Calculated properties

Formula, Case, Functional, WBI of the Zr–N bond to the leaving group, q_IAO(central Zr) [e], IAO-derived partial atomic charge on the N being displaced [e]
the second transition state in the aqueous cleavage of the Zr-N bond of ZrF3-NH2 (a cluster model of the oxidised surface of a nitride of Zr) by F⁻, "3 further explicit waters, etchant at 1 mol/L, a path on which the metal first binds the new group; at this point: Zr-N breaks", ωB97M-V/SMD//B3LYP-D4, 0.13, 1.82, -0.85